Relaxed structures from a DFT study of these cases:
- an In dangling bond (backed by two P and one O) with added Cl near the interface of Al2O3 on In-terminated InP(001)
- an In dangling bond (backed by two P and one O) near the interface of Al2O3 on In-terminated InP(001)

They can include metastable forms and reference structures, such as a clean host or a free molecule. Learned potentials proposed many of the starting structures, and made any amorphous part.

A periodic cell (Al58ClHIn56O98P48, charge +1, net moment 1 μB), relaxed in r2SCAN:
262
Lattice="11.8136 0 0 0 11.8136 0 0.3338 0.4991 31.6408" pbc="T T T"
In 6.46 5.708 -0.003
In 0.507 0.147 0.057
In 8.986 3.039 0.128
O 7.877 10.862 0.103
In 2.75 3.295 0.2
In 11.509 6.283 0.156
In 6.048 0.052 0.408
In 8.908 9.23 0.869
In 2.933 9.091 0.998
P 4.506 4.757 1.534
P 7.401 1.783 1.692
P 10.277 4.643 1.688
P 1.535 1.721 1.822
P 1.35 7.411 1.838
P 7.305 7.492 1.759
P 10.63 10.781 1.839
P 4.546 10.65 2.039
In 5.883 3.284 3.126
In 8.954 0.308 3.181
In 11.808 3.203 3.178
In 3.056 6.073 3.205
In 8.84 6.098 3.236
In 11.844 9.114 3.292
In 2.962 0.336 3.38
In 5.97 8.995 3.357
P 4.526 1.794 4.735
P 10.349 1.781 4.739
P 1.53 4.631 4.681
P 7.365 4.652 4.726
P 10.346 7.592 4.703
P 7.49 10.582 4.677
P 4.407 7.591 4.773
P 1.532 10.564 4.782
In 5.986 0.238 6.162
In 11.825 0.259 6.184
In 2.99 3.199 6.213
In 8.863 3.214 6.218
In 5.929 6.135 6.223
In 11.87 6.135 6.158
In 8.914 9.098 6.194
In 2.986 9.104 6.263
P 1.506 1.718 7.673
P 7.415 1.714 7.693
P 4.45 4.672 7.701
P 10.37 4.692 7.662
P 1.49 7.614 7.689
P 7.413 7.639 7.669
P 4.49 10.602 7.672
P 10.37 10.582 7.675
In 11.835 3.201 9.143
In 2.988 0.245 9.155
In 8.899 0.239 9.166
In 5.936 3.197 9.17
In 2.974 6.148 9.17
In 8.902 6.171 9.15
In 5.939 9.109 9.161
In 11.829 9.102 9.163
P 4.449 1.73 10.637
P 10.375 1.724 10.632
P 1.469 4.697 10.629
P 7.418 4.699 10.623
P 4.467 7.616 10.628
P 1.485 10.594 10.624
P 7.416 10.577 10.634
P 10.369 7.626 10.655
In 11.834 0.249 12.145
In 5.96 0.269 12.106
In 2.944 3.214 12.085
In 8.911 3.233 12.094
In 5.954 6.163 12.141
In 2.942 9.074 12.068
In 8.874 9.093 12.124
In 11.834 6.152 12.168
P 4.438 10.557 13.473
P 1.47 1.786 13.59
P 7.436 1.779 13.556
P 4.42 4.68 13.557
P 10.369 4.656 13.641
P 7.454 7.605 13.64
P 1.492 7.657 13.625
P 10.313 10.589 13.597
In 3.004 0.253 14.926
In 5.86 3.172 15.021
In 5.949 9.185 14.99
In 8.893 0.319 15.081
In 2.957 6.126 15.078
In 11.73 9.069 15.099
In 11.832 3.215 15.193
In 8.924 6.107 15.175
P 4.59 7.579 16.449
P 1.393 10.733 16.375
P 4.598 1.493 16.452
P 7.242 10.8 16.471
P 7.325 4.595 16.565
P 1.506 4.729 16.625
P 10.43 1.634 16.682
P 10.458 7.511 16.697
In 2.901 9.053 17.467
In 8.79 9.152 17.56
In 3.016 2.977 17.677
In 8.678 2.924 17.979
In 6.305 6.441 18.005
In 0.376 0.387 18.246
O 1.417 7.885 18.369
In 5.991 0.34 18.488
In 0.274 6.133 18.516
O 7.255 8.143 18.597
O 1.498 2.034 18.797
O 7.755 1.42 19.132
O 4.43 3.3 19.16
Cl 9.611 4.896 19.188
O 2.603 10.117 19.303
O 8.582 10.26 19.376
O 4.251 0.665 19.749
O 3.432 6.007 19.662
Al 1.247 8.93 19.763
O 5.583 10.251 19.807
Al 7.098 9.31 19.939
O 0.792 4.615 19.958
Al 4.605 4.803 20.009
O 6.097 5.786 19.987
O 11.353 9.321 19.98
O 11.532 11.768 20.144
Al 1.11 2.919 20.265
Al 10.069 10.664 20.346
Al 3.907 10.822 20.316
O 11.725 6.955 20.664
Al 4.343 2.208 20.759
Al 7.935 1.414 20.961
O 11.372 2.475 20.979
O 6.218 2.15 21.113
Al 3.09 6.797 21.14
O 2.245 8.303 21.1
O 9.496 0.454 21.334
O 2.584 2.905 21.253
Al 0.453 5.502 21.434
O 7.124 8.237 21.389
Al 10.912 8.338 21.515
O 4.737 3.996 21.594
Al 6.189 6.703 21.552
O 9.524 9.563 21.633
O 8.499 3.056 21.678
Al 11.331 0.82 21.831
O 3.132 10.629 21.98
Al 10.228 3.273 22.114
Al 6.658 3.661 22.12
O 4.53 6.906 22.15
O 7.268 11.928 22.125
O 2.122 5.65 22.158
O 4.244 1.133 22.343
O 10.913 4.889 22.418
O 1.208 0.899 22.552
Al 3.045 4.059 22.607
O 6.891 5.422 22.564
O 9.812 7.383 22.637
Al 2.123 9.235 22.624
Al 8.422 8.571 22.697
O 0.303 9.06 22.671
Al 5.919 1.04 22.812
Al 8.909 11.503 23.015
Al 2.815 12.109 23.004
O 10.8 11.465 23.228
O 10.933 2.277 23.415
O 6.455 2.655 23.562
Al 10.204 6.019 23.653
O 1.568 3.721 23.763
O 2.851 8.094 23.793
O 4.119 4.729 23.88
O 8.491 9.979 23.88
Al 1.006 2.032 23.959
Al 3.777 6.546 23.973
O 7.556 7.698 24.031
Al 11.737 10.222 23.983
O 8.762 1.112 24.148
O 1.755 10.33 24.235
Al 7.184 6.004 24.257
O 8.89 5.186 24.45
O 2.751 1.226 24.542
O 6.098 0.417 24.583
O 11.68 6.363 24.596
Al 7.263 1.733 24.806
Al 1.136 5.096 24.876
O 5.268 6.818 24.878
Al 10.236 1.625 25.084
Al 8.128 8.948 25.306
Al 2.369 8.97 25.258
O 12.021 1.421 25.407
Al 4.996 4.559 25.4
O 6.739 4.75 25.429
O 2.575 5.938 25.393
O 10.958 9.558 25.413
O 6.32 9.557 25.594
O 9.403 7.586 25.761
Al 8.466 4.121 25.9
Al 11.328 7.763 25.877
O 10.16 3.307 25.966
Al 3.656 1.392 26.06
O 4.574 2.96 26.136
Al 5.373 8.151 26.059
Al 6.04 11.234 26.055
O 7.768 2.492 26.256
O 1.211 8.312 26.388
O 3.699 8.743 26.373
O 9.691 0.46 26.483
O 1.001 4.271 26.458
O 4.529 11.806 26.743
O 8.554 9.719 26.911
Al 10.231 10.515 26.884
Al 0.72 0.968 26.991
O 4.47 5.317 27.026
Al 2.589 5.076 27.148
Al 11.368 3.582 27.238
O 11.066 6.528 27.196
Al 9.3 6.637 27.241
O 12.035 11.166 27.235
O 2.358 1.436 27.306
O 6.538 7.45 27.255
O 8.627 5.036 27.443
O 6.9 12.078 27.405
Al 8.389 1.279 27.588
Al 2.571 8.076 27.754
Al 4.789 3.635 27.899
O 11.512 1.988 28.047
O 1.904 6.414 28.114
Al 5.531 6.319 28.273
Al 7.64 8.849 28.267
O 3.045 3.784 28.383
O 10.788 9.419 28.421
Al 5.355 12.155 28.524
O 4.862 2.063 28.628
Al 12.062 6.125 28.553
O 4.132 7.539 28.552
O 6.079 9.685 28.645
O 6.14 4.616 28.651
O 8.824 7.465 28.669
O 8.56 2.667 28.77
O 11.638 4.424 28.821
Al 0.389 10.358 28.767
Al 3.043 1.911 28.935
Al 7.87 4.247 28.906
O 1.979 9.515 28.86
O 9.191 12.108 29.027
O 3.659 11.939 29.336
Al 10.633 1.215 29.411
Al 5.153 8.552 29.577
Al 10.002 8.389 29.68
O 11.464 7.109 29.804
O 8.464 9.533 29.789
O 6.104 7.09 29.934
O 11.778 11.708 29.893
Al 2.999 10.497 29.972
Al 8.016 11.203 29.985
O 6.421 12.028 30.01
O 1.734 2.157 30.158
Al 0.55 3.491 30.166
O 8.117 4.833 30.613
O 10.904 2.471 30.729
O 4.154 9.373 30.722
H 4.308 2.971 30.901
O 1.264 4.737 31.195
O 10.367 8.424 31.439
O 2.099 10.839 31.439

A periodic cell (Al58ClHIn56O98P48, charge +2), relaxed in r2SCAN:
262
Lattice="11.8136 0 0 0 11.8136 0 0.3338 0.4991 31.6408" pbc="T T T"
In 0.391 0.124 -0.002
In 6.42 5.567 0.008
O 7.54 10.627 0.031
In 2.704 3.153 0.211
In 11.634 6.157 0.177
In 5.94 0.086 0.318
In 9.014 3.029 0.251
In 8.813 9.101 0.604
In 2.888 9.088 0.899
P 4.464 4.634 1.524
P 7.373 1.704 1.678
P 10.316 4.607 1.75
P 7.276 7.388 1.696
P 10.506 10.666 1.698
P 1.457 1.616 1.817
P 1.394 7.378 1.828
P 4.497 10.622 1.98
In 8.916 0.194 3.131
In 5.858 3.19 3.127
In 11.785 3.11 3.213
In 3.062 6.014 3.192
In 8.809 6.051 3.217
In 11.768 9.062 3.193
In 5.938 8.936 3.253
In 2.908 0.242 3.362
P 7.445 10.494 4.633
P 4.477 1.706 4.715
P 10.302 1.668 4.718
P 1.521 4.568 4.661
P 7.343 4.582 4.704
P 4.412 7.537 4.737
P 10.321 7.54 4.667
P 1.46 10.473 4.74
In 5.952 0.152 6.132
In 11.839 6.067 6.123
In 11.789 0.172 6.175
In 2.966 3.129 6.203
In 8.832 3.129 6.193
In 5.91 6.069 6.201
In 2.941 9.021 6.215
In 8.879 9.03 6.165
P 10.345 4.615 7.627
P 7.391 7.569 7.649
P 4.448 10.518 7.633
P 1.475 1.644 7.65
P 7.379 1.632 7.666
P 4.427 4.606 7.681
P 1.46 7.533 7.662
P 10.331 10.501 7.665
In 2.962 0.168 9.132
In 11.808 3.129 9.125
In 8.883 6.094 9.127
In 5.906 9.037 9.136
In 11.797 9.013 9.146
In 8.863 0.165 9.155
In 5.91 3.12 9.151
In 2.945 6.071 9.156
P 4.42 1.655 10.615
P 10.346 1.651 10.61
P 1.445 4.617 10.619
P 7.394 4.628 10.594
P 4.437 7.545 10.605
P 10.336 7.548 10.646
P 1.466 10.503 10.592
P 7.375 10.505 10.618
In 5.924 0.195 12.105
In 2.921 3.127 12.085
In 8.882 3.159 12.079
In 5.937 6.097 12.115
In 2.926 9.004 12.065
In 8.835 9.021 12.118
In 11.812 11.967 12.11
In 11.811 6.074 12.161
P 7.4 1.714 13.537
P 4.414 4.612 13.529
P 4.416 10.479 13.486
P 1.46 1.659 13.562
P 10.338 4.582 13.622
P 1.468 7.59 13.617
P 7.396 7.551 13.637
P 10.271 10.533 13.57
In 5.853 3.121 15.023
In 2.991 6.09 15.048
In 5.918 9.133 15.047
In 2.968 11.952 14.972
In 8.898 0.301 15.092
In 11.738 3.018 15.136
In 8.866 6.031 15.142
In 11.68 9.007 15.07
P 4.619 1.398 16.435
P 1.579 4.497 16.444
P 1.336 10.623 16.411
P 4.532 7.545 16.519
P 7.278 10.731 16.486
P 7.298 4.556 16.584
P 10.419 7.433 16.64
P 10.476 1.474 16.703
In 2.796 8.944 17.623
In 8.842 9.119 17.639
In 3.072 2.857 17.704
In 8.732 2.834 17.887
In 6.317 6.442 18.029
In 0.28 5.813 18.152
O 1.286 7.681 18.404
In 6.045 0.317 18.478
O 7.272 8.134 18.653
In 1.064 11.738 18.718
O 1.57 1.942 18.874
O 7.765 1.43 19.134
Cl 9.711 4.87 19.07
O 4.444 3.352 19.17
O 2.698 10.358 19.201
O 8.578 10.267 19.434
O 3.529 6.109 19.675
O 4.322 0.736 19.755
O 5.614 10.276 19.836
O 0.819 4.664 19.901
Al 0.809 8.32 19.93
Al 4.641 4.848 20.02
O 6.156 5.801 20.026
O 11.125 9.239 19.992
Al 7.107 9.324 19.977
Al 1.143 2.943 20.266
Al 3.978 10.898 20.328
O 11.632 11.663 20.341
Al 10.041 10.723 20.406
Al 4.377 2.263 20.779
O 11.757 7.077 20.884
Al 7.963 1.451 20.96
O 11.401 2.507 20.961
O 2.251 8.37 20.991
O 6.247 2.191 21.133
Al 3.163 6.883 21.156
O 9.528 0.517 21.325
O 2.611 2.986 21.27
Al 0.513 5.53 21.405
O 7.14 8.282 21.448
O 4.777 4.049 21.61
Al 6.224 6.735 21.582
O 8.525 3.109 21.659
Al 10.779 8.44 21.672
O 9.461 9.729 21.81
Al 11.348 0.874 21.887
O 3.155 10.688 21.951
Al 10.253 3.315 22.085
Al 6.7 3.699 22.125
O 2.17 5.708 22.111
O 7.293 11.956 22.123
O 4.581 7.02 22.193
O 4.264 1.166 22.345
O 10.94 4.94 22.358
Al 2.102 9.319 22.523
O 1.232 0.969 22.568
Al 3.096 4.149 22.626
O 6.953 5.46 22.581
O 9.732 7.443 22.719
O 0.283 9.175 22.654
Al 5.946 1.089 22.8
Al 8.334 8.65 22.823
Al 8.9 11.495 23.044
Al 2.825 12.149 23.028
O 10.779 11.561 23.315
O 10.959 2.331 23.393
O 6.488 2.703 23.572
Al 10.274 6.038 23.629
O 2.789 8.165 23.724
O 1.603 3.811 23.779
O 4.167 4.883 23.873
Al 1.051 2.111 23.968
Al 3.797 6.685 24.015
O 8.403 10.024 24.022
Al 11.751 10.32 23.999
O 8.763 1.157 24.148
O 7.493 7.718 24.124
Al 7.375 5.989 24.242
O 1.767 10.469 24.159
O 8.991 5.166 24.434
O 2.774 1.346 24.527
O 6.105 0.449 24.555
O 11.725 6.411 24.572
Al 7.27 1.768 24.819
Al 1.178 5.157 24.916
Al 10.269 1.629 25.049
O 5.139 6.906 25.126
Al 2.341 9.101 25.166
O 12.051 1.472 25.399
Al 5.029 4.827 25.43
O 2.62 5.99 25.444
Al 8.061 8.941 25.444
O 10.976 9.59 25.394
O 6.806 4.853 25.456
O 9.427 7.578 25.803
O 6.288 9.579 25.806
O 10.196 3.31 25.944
Al 8.524 4.113 25.91
Al 11.351 7.809 25.867
Al 3.644 1.573 26.047
Al 5.972 11.29 26.019
O 4.554 3.157 26.124
O 7.767 2.511 26.294
O 1.232 8.37 26.304
O 3.64 9.039 26.28
Al 5.277 8.22 26.363
O 9.711 0.456 26.462
O 1.027 4.358 26.502
O 4.507 11.972 26.715
Al 10.287 10.525 26.891
Al 0.711 1.047 27.01
O 8.646 9.696 27.008
O 4.559 5.434 27.15
Al 11.374 3.641 27.247
Al 2.66 5.176 27.172
O 11.177 6.564 27.19
O 12.058 11.225 27.211
O 2.342 1.58 27.294
Al 9.411 6.607 27.274
O 6.796 7.493 27.35
O 6.857 12.088 27.366
O 8.771 4.989 27.465
Al 8.395 1.192 27.553
Al 2.595 8.262 27.641
Al 4.833 3.742 27.89
O 11.494 2.051 28.063
O 2.065 6.57 28.122
O 4.441 7.879 28.17
Al 5.762 6.311 28.265
O 3.08 3.901 28.417
Al 7.928 8.744 28.382
O 10.922 9.374 28.395
Al 5.323 0.523 28.466
Al 0.4 6.179 28.53
O 4.848 2.193 28.617
O 6.319 4.58 28.587
O 8.827 2.588 28.756
O 11.681 4.5 28.83
O 9.037 7.364 28.779
O 2.013 9.623 28.782
Al 0.404 10.455 28.764
Al 3.03 2.029 28.921
Al 8.026 4.156 28.914
O 9.056 11.998 29.001
O 6.541 9.685 29.055
O 3.657 12.034 29.285
Al 10.397 1.333 29.356
Al 5.288 8.589 29.582
Al 10.265 8.319 29.738
O 11.738 7.167 29.821
O 11.663 11.801 29.835
O 8.811 9.473 29.934
Al 3.027 10.572 29.901
Al 7.796 10.996 29.875
O 6.362 12.159 29.922
O 5.947 6.978 29.973
O 1.74 2.219 30.161
Al 0.506 3.499 30.164
O 8.145 4.732 30.63
O 4.155 9.391 30.607
O 10.865 2.499 30.744
H 4.329 2.796 31.003
O 1.255 4.708 31.23
O 2.065 10.857 31.341
O 10.478 8.214 31.535

A periodic cell (Al58ClHIn56O98P48, charge +2), relaxed in r2SCAN:
262
Lattice="11.8136 0 0 0 11.8136 0 0.3338 0.4991 31.6408" pbc="T T T"
In 0.507 0.147 0.044
In 8.987 3.024 0.114
In 11.519 6.262 0.146
O 7.869 10.865 0.099
In 2.743 3.281 0.182
In 6.04 0.052 0.398
In 8.897 9.219 0.833
In 2.934 9.086 0.99
P 4.505 4.747 1.526
P 7.401 1.777 1.688
P 10.276 4.631 1.683
P 1.535 1.714 1.819
P 1.353 7.402 1.833
P 7.304 7.483 1.753
P 10.622 10.768 1.821
P 4.546 10.645 2.037
In 5.884 3.281 3.12
In 8.955 0.299 3.169
In 11.806 3.196 3.173
In 3.057 6.065 3.199
In 8.844 6.092 3.227
In 5.974 8.989 3.349
In 11.839 9.105 3.277
In 2.962 0.328 3.375
P 4.523 1.792 4.73
P 10.347 1.773 4.734
P 1.527 4.628 4.676
P 7.366 4.65 4.721
P 10.343 7.589 4.696
P 7.489 10.579 4.671
P 4.407 7.586 4.766
P 1.526 10.556 4.772
In 5.985 0.236 6.159
In 11.824 0.254 6.18
In 2.99 3.197 6.212
In 8.863 3.211 6.213
In 5.929 6.133 6.22
In 11.867 6.132 6.156
In 8.912 9.096 6.192
In 2.982 9.097 6.257
P 1.502 1.718 7.668
P 7.411 1.715 7.688
P 4.446 4.674 7.697
P 10.365 4.692 7.659
P 1.485 7.614 7.685
P 7.409 7.64 7.665
P 4.484 10.601 7.664
P 10.366 10.582 7.672
In 11.834 3.202 9.142
In 2.985 0.245 9.155
In 8.896 0.24 9.165
In 5.934 3.198 9.171
In 2.971 6.148 9.172
In 8.898 6.17 9.152
In 5.936 9.109 9.16
In 11.826 9.101 9.165
P 4.444 1.734 10.633
P 10.369 1.729 10.627
P 1.463 4.701 10.628
P 7.411 4.703 10.622
P 4.461 7.62 10.625
P 1.479 10.598 10.621
P 7.41 10.581 10.629
P 10.363 7.628 10.653
In 5.957 0.272 12.11
In 11.828 0.254 12.147
In 2.942 3.216 12.09
In 8.907 3.236 12.098
In 5.949 6.168 12.146
In 2.937 9.078 12.073
In 8.869 9.098 12.127
In 11.828 6.154 12.175
P 4.432 10.564 13.471
P 1.463 1.791 13.589
P 7.43 1.783 13.555
P 4.414 4.686 13.557
P 10.361 4.66 13.642
P 7.447 7.613 13.639
P 1.485 7.662 13.624
P 10.305 10.598 13.594
In 3 0.26 14.935
In 5.861 3.181 15.03
In 5.943 9.194 14.999
In 8.89 0.327 15.093
In 2.951 6.13 15.086
In 11.724 9.079 15.102
In 11.823 3.216 15.202
In 8.915 6.112 15.183
P 4.599 1.498 16.45
P 4.584 7.585 16.449
P 1.388 10.738 16.375
P 7.229 10.813 16.473
P 7.321 4.602 16.572
P 1.5 4.73 16.625
P 10.428 1.635 16.69
P 10.45 7.523 16.69
In 2.894 9.055 17.474
In 8.786 9.162 17.576
In 3.016 2.98 17.693
In 8.678 2.929 17.991
In 6.297 6.449 18.016
In 0.383 0.382 18.261
O 1.406 7.886 18.365
In 5.99 0.346 18.516
In 0.274 6.131 18.533
O 7.245 8.156 18.598
O 1.494 2.039 18.797
O 7.758 1.422 19.135
O 4.437 3.302 19.16
Cl 9.613 4.913 19.177
O 2.592 10.122 19.301
O 8.576 10.27 19.38
O 4.24 0.671 19.746
O 3.437 6.009 19.658
Al 1.238 8.927 19.768
O 5.579 10.262 19.808
Al 7.092 9.317 19.949
O 0.794 4.617 19.963
Al 4.608 4.803 20.014
O 6.101 5.787 19.991
O 11.342 9.321 19.975
O 11.534 11.768 20.152
Al 1.108 2.919 20.272
Al 3.897 10.826 20.319
Al 10.066 10.67 20.353
O 11.73 6.959 20.664
Al 4.342 2.209 20.768
Al 7.937 1.415 20.968
O 11.367 2.478 20.977
O 6.217 2.147 21.112
Al 3.093 6.797 21.14
O 2.248 8.303 21.096
O 9.496 0.456 21.337
O 2.586 2.906 21.253
Al 0.456 5.506 21.441
O 7.122 8.24 21.392
Al 10.906 8.34 21.517
O 4.738 3.994 21.596
Al 6.191 6.704 21.558
O 9.519 9.566 21.635
O 8.499 3.059 21.676
Al 11.328 0.827 21.843
O 3.128 10.629 21.977
Al 10.227 3.277 22.117
Al 6.66 3.66 22.122
O 7.268 11.926 22.127
O 2.125 5.652 22.157
O 4.532 6.906 22.15
O 4.244 1.127 22.342
O 10.912 4.892 22.418
O 1.21 0.902 22.553
Al 3.045 4.06 22.61
O 6.893 5.421 22.566
O 9.811 7.385 22.636
Al 2.124 9.233 22.623
Al 8.421 8.572 22.703
O 0.303 9.064 22.666
Al 5.918 1.035 22.817
Al 8.908 11.502 23.021
Al 2.813 12.104 23.009
O 10.799 11.465 23.232
O 10.933 2.273 23.411
O 6.454 2.652 23.562
Al 10.205 6.022 23.656
O 1.568 3.724 23.763
O 2.851 8.093 23.792
O 4.121 4.728 23.881
O 8.493 9.979 23.886
Al 1.01 2.034 23.962
Al 3.778 6.546 23.975
O 7.557 7.697 24.033
Al 11.739 10.223 23.983
O 8.761 1.114 24.15
O 1.759 10.332 24.231
Al 7.186 6.003 24.259
O 8.892 5.186 24.45
O 2.752 1.228 24.543
O 6.097 0.417 24.586
O 11.684 6.366 24.593
Al 7.262 1.735 24.81
Al 1.137 5.098 24.878
O 5.272 6.815 24.88
Al 10.237 1.623 25.083
Al 8.131 8.947 25.311
Al 2.373 8.972 25.257
O 12.023 1.424 25.407
Al 4.999 4.559 25.4
O 6.742 4.747 25.429
O 2.579 5.937 25.394
O 10.961 9.557 25.413
O 6.325 9.556 25.6
O 9.406 7.585 25.759
Al 8.469 4.119 25.898
Al 11.333 7.765 25.876
O 10.162 3.304 25.964
Al 3.659 1.393 26.059
O 4.576 2.96 26.138
Al 5.379 8.149 26.059
Al 6.042 11.233 26.057
O 7.768 2.492 26.262
O 1.216 8.314 26.388
O 3.705 8.744 26.371
O 9.694 0.46 26.483
O 1.003 4.272 26.459
O 4.531 11.808 26.747
O 8.561 9.715 26.918
Al 10.235 10.514 26.884
Al 0.722 0.968 26.99
O 4.475 5.317 27.028
Al 2.595 5.076 27.146
Al 11.369 3.582 27.235
O 11.071 6.527 27.192
Al 9.306 6.634 27.238
O 12.037 11.166 27.233
O 2.36 1.438 27.306
O 6.545 7.45 27.258
O 8.634 5.033 27.441
O 6.901 12.077 27.407
Al 8.392 1.275 27.586
Al 2.578 8.077 27.752
Al 4.794 3.637 27.899
O 11.519 1.99 28.049
O 1.913 6.414 28.113
Al 5.537 6.317 28.271
Al 7.654 8.84 28.273
O 3.049 3.785 28.386
O 10.796 9.415 28.423
Al 12.071 6.124 28.544
O 4.141 7.544 28.549
Al 5.354 12.163 28.521
O 4.865 2.068 28.633
O 6.148 4.614 28.651
O 8.835 7.458 28.672
O 6.104 9.683 28.666
O 8.578 2.662 28.776
O 11.637 4.426 28.819
Al 0.395 10.357 28.763
Al 3.046 1.913 28.93
Al 7.877 4.241 28.901
O 1.985 9.516 28.859
O 9.189 12.098 29.024
O 3.66 11.944 29.338
Al 10.627 1.213 29.403
Al 5.162 8.55 29.579
Al 10.019 8.378 29.679
O 11.481 7.108 29.799
O 8.482 9.524 29.807
O 6.106 7.084 29.937
O 11.78 11.71 29.888
Al 3.004 10.498 29.969
Al 8.008 11.194 29.976
O 6.419 12.032 30.006
O 1.745 2.165 30.166
Al 0.548 3.488 30.157
O 8.122 4.825 30.611
O 10.909 2.463 30.729
O 4.159 9.374 30.721
H 4.331 2.969 30.914
O 1.258 4.732 31.197
O 10.37 8.395 31.445
O 2.101 10.839 31.438
In 6.798 6.194 31.629
